CoSi2 (Fm-3m), 0.2 at.% excess Si; PBEsol + transition-state theory with r2SCAN vibrations (remark: the same calculation in r2SCAN missed its lab check on diffusion in compounds; the vibrations may not be converged with the k-points; a lower path may exist); log₁₀(D / cm² s⁻¹) for net Co transport at 100 °C (non-tracer): -38.2; log₁₀(D / cm² s⁻¹) for net Co transport at 300 °C (non-tracer): -26.1; log₁₀(D / cm² s⁻¹) for net Co transport at 400 °C (non-tracer): -22.7